Computed values

| Compound | Symmetry | Method | Volume per atom [Å³ per atom] |
|---|---|---|---|
| C24H15F6O8NS8 | P-1 | rVV10 | 10.5 |
| SrSc2HfO6 | P4/mmm | r²SCAN | 12.5 |